Calculated properties

Crystal	Case	Functional	Remark	Result
vacant O site near the interface of SiO2 on both polar faces of GaN	2.5 Å into the amorphous SiO2 from interface 1, the Ga face, (0001), of GaN against SiO2	HISS	one site in one model; a metastable level in HSE06; the defect moves or rebonds away from this site; the same calculation in HSE06 missed its lab check	Fermi level position above the GaN VBM where the stable charge state changes between +2 and +1 2.94 eV
F_N near the Si3N4/GaN polar-face interfaces	6.1 Å into the GaN from interface 1, the Ga face, (0001), of GaN against Si3N4	HISS	one site in one model; the same calculation in HSE06 missed its lab check	Fermi level position above the GaN VBM where the stable charge state changes between +2 and 0 3.06 eV